{"compound": "HfZrO4", "space_group": "P21", "system": "B on Hf's site, an ordered alloy", "method": "r2SCAN with HSE06 band edges", "remark": "the carriers may be the host's own; a charge may not be stable; the host's gap may be too narrow; the carriers probably lie mostly on the host's atoms; this method missed its lab check", "transition level above valence band (+3/+2) [eV]": 0.55, "transition level below conduction band (+3/+2) [eV]": 5.15}
{"compound": "adsorbed Au atom on an isolated MoS2 monolayer (2H polytype) with both in-plane lattice constants expanded by 4%", "method": "rev-vdW-DF2", "remark": "such values missed their lab check", "transition level above valence band (+1/0) [eV]": 0.19, "transition level below conduction band (+1/0) [eV]": 0.72, "transition level relative to the vacuum level (+1/0) [eV]": -5.75}
{"compound": "ZnInGaO4", "space_group": "R3m", "system": "interstitial K", "method": "DD-RSH-CAM + a hydrogenic model with r2SCAN's band mass", "remark": "a lower state may be missing; the host's gap may be too wide; this method missed its lab check", "transition level above valence band (+1/0) [eV]": 4.44, "transition level below conduction band (+1/0) [eV]": 0.03}
{"compound": "HfSiO4", "space_group": "I41/amd", "system": "interstitial W", "method": "G₀W₀@r2SCAN + r2SCAN relaxation energies", "remark": "a lower state may be missing; spin-orbit coupling matters here, and is left out; less sure for a partly filled d or f shell; a charge may not be stable; the host's gap may be too narrow; not converged with the cell's size; not checked against measurements", "transition level above valence band (+1/0) [eV]": 5.63, "transition level above valence band (0/-1) [eV]": 5.94, "transition level above valence band (-1/-2) [eV]": 5.93}
{"compound": "Pb2ZrTiO6", "space_group": "R3m", "system": "interstitial Ru", "method": "HSE06", "remark": "a lower state may be missing; less sure for a partly filled d or f shell; a charge may not be stable; the host's gap is unsure; this method missed its lab check", "transition level above valence band (+4/+3) [eV]": 1.22, "transition level below conduction band (+4/+3) [eV]": 2.71, "transition level above valence band (+3/+2) [eV]": 1.41, "transition level below conduction band (+3/+2) [eV]": 2.52}
{"compound": "rutile SnO2", "space_group": "P42/mnm", "system": "interstitial Ar", "method": "r2SCAN with HSE06 band edges", "remark": "the carriers may be the host's own; a lower state may be missing; the host's gap may be too narrow; the carriers probably lie mostly on the host's atoms", "transition level above valence band (+2/0) [eV]": 1.22, "transition level below conduction band (+2/0) [eV]": 1.64}
{"compound": "F on Te's site in free-standing monolayer 2H-MoTe2", "method": "r2SCAN+rVV10", "remark": "such values missed their lab check", "transition level above valence band (+1/0) [eV]": 0.54, "transition level below conduction band (+1/0) [eV]": 0.63, "transition level relative to the vacuum level (+1/0) [eV]": -4.53, "transition level above valence band (0/-1) [eV]": 1.31, "transition level below conduction band (0/-1) [eV]": -0.13, "transition level relative to the vacuum level (0/-1) [eV]": -3.77}
{"compound": "diamond cubic Si", "space_group": "Fd-3m", "system": "Bi on Si's site next to a vacancy of Si, net spin 1 μB at charge 0 and 2 μB at charge -1", "method": "DD-r2SCAN", "remark": "the spin is unsure; may be a broken-symmetry spin state", "transition level above valence band (0/-1) [eV]": 0.79, "transition level below conduction band (0/-1) [eV]": 0.36}
{"compound": "hexagonal CdSe", "system": "Mo incorporated on the Cd sublattice", "method": "r2SCAN+rVV10 with HSE06 band edges", "remark": "spin-orbit coupling matters here, and is left out; less sure for a partly filled d or f shell", "transition level above valence band (+2/+1) [eV]": 0.97, "transition level below conduction band (+2/+1) [eV]": 0.61, "transition level above valence band (+1/0) [eV]": 1.55, "transition level below conduction band (+1/0) [eV]": 0.03}
{"compound": "α-Al2O3", "space_group": "R-3c", "system": "Zn on Al's site, in its lowest form at each charge", "method": "HSE06", "remark": "not checked against measurements", "transition level above valence band (+1/0) [eV]": 0.57, "pressure coefficient of the transition level's height above the valence band (+1/0) [meV/GPa]": -1, "pressure coefficient of the transition level's depth below the conduction band (+1/0) [meV/GPa]": 52}
{"compound": "β-Si3N4", "space_group": "P63/m", "system": "P on Si's site next to interstitial H, net spin 0 μB at charge 0 and 1 μB at charge -1", "method": "HISS", "remark": "it has rearranged away from the named sites; one charge is never the lowest (negative U); this method missed its lab check", "transition level above valence band (0/-1) [eV]": 5.06, "transition level below conduction band (0/-1) [eV]": 1.57}
{"compound": "wurtzite AlN", "space_group": "P63mc", "system": "Cd on Al's site, in its lowest form at each charge", "method": "DD-r2SCAN", "remark": "not checked against measurements", "transition level above valence band (0/-1) [eV]": 1.49, "pressure coefficient of the transition level's height above the valence band (0/-1) [meV/GPa]": 2, "pressure coefficient of the transition level's depth below the conduction band (0/-1) [meV/GPa]": 42}